First-principles data

According to GGA-PBE, Sn₂AuNi₅ [Amm2, #38] (remark: doubtful: it includes the strain energy of another functional's geometry) has a formation energy of -0.08 eV/atom.
At the GFN1-xTB (tight binding) level, ordered Sn₀.₂Si₀.₈C [R3m, #160] (-1% (0001) biaxial strain) shows a hole mass (harmonic mean over directions) of 1.151 m_e, an energy relative to the unstrained cell of 3.662 meV/atom and a mean in-plane stress, positive in tension of -5.103 GPa.
At the GGA-PBEsol level, Ni₂Co₃Mn₃N₂ [P4mm, #99] shows a net magnetic moment of 1.18 μB/atom.
According to MACE-MPA-0 (machine-learned potential), ErCo4Si [P-6m2] has an elastic constant C44 of 70.69 GPa, a Poisson's ratio (Hill average) of 0.328, a longitudinal speed of sound in a polycrystal of 5.246 km/s, a transverse speed of sound in a polycrystal of 2.655 km/s and an elastic Debye temperature of 370.8 K.
At the GGA-PBEsol level, CoNiSi4 [P4/mmm] (-2.4% uniaxial strain along [100], other dimensions held) shows a density of states within about 0.2 eV of the Fermi level of 0.172 states/eV per atom, an energy relative to the unstrained cell of 8.018 meV/atom and a uniaxial stress, positive in tension of -8.252 GPa.
At the LAK level, GaScIn2N4 [Cm] shows a calculated band gap of 1.67 eV.
At the GGA-PBEsol level, Ag₄Li₂O₃ [P-3m1, #164] (under an applied pressure of 6 GPa) shows a lattice constant a of 3.006 Å, a lattice constant c of 13.40 Å, a density of 7.810 g/cm³, a mean distance to the nearest neighbour of 2.130 Å, a shortest distance from Li to its first shell of neighbours of 1.870 Å and a longest distance from Li to its first shell of neighbours of 1.870 Å.
According to GGA-PBEsol, ordered Co₂Sn₀.₅Ge₀.₅ [P-6m2, #187] has a formation energy of 0.03 eV/atom.
According to r²SCAN, TaMnB4 [P63mc] (spins ferromagnetic) has a net magnetic moment of 0.36 μB/atom.
According to LAK, PbSi7C5Ge3 [Pm] has a density of states within about 0.4 eV of the Fermi level of 0.177 states/eV per atom.
According to GGA-PBEsol, Ru₃Sb₄ [C2/m, #12] (uniaxial strain ∥ [010]: +2.25%, transverse dimensions constant) has a density of states within about 0.2 eV of the Fermi level of 0.581 states/eV per atom, an energy relative to the unstrained cell of 6.305 meV/atom and a uniaxial stress, positive in tension of 4.692 GPa.
At the MACE-MPA-0 (machine-learned potential) level, Ta₂CaO₆ [P4₂/mnm, #136] shows a shear modulus (Hill average) of 80.58 GPa, a Young's modulus (Hill average) of 209.3 GPa, an elastic constant C11 of 241.3 GPa, an elastic constant C12 of 142.7 GPa, an elastic constant C13 of 106.5 GPa and an elastic constant C33 of 379.3 GPa.
According to GGA-PBEsol, TaPb₂ScO₆ [Amm2, #38] (uniaxial strain ε = +1% along [001]) has a lowest optical phonon at the zone centre (negative if imaginary) of 46.40 cm⁻¹.
At the r2SCAN+rVV10 level, PbYPI₂ [P-6m2, #187] (remark: doubtful) shows a hole mass (harmonic mean over directions) of 1.247 m_e.
At the HSEsol level, TiO₂-II shows a calculated smallest direct gap of 4.247 eV. As measured, TiO2 (anatase, I41/amd) has a smallest direct gap of 3.5 eV.
At the PET-OMat-S (machine-learned potential) level, NaCs3H4 [Pmmm] (remark: without LO-TO splitting) shows a highest zone-center phonon frequency of 767 cm-1.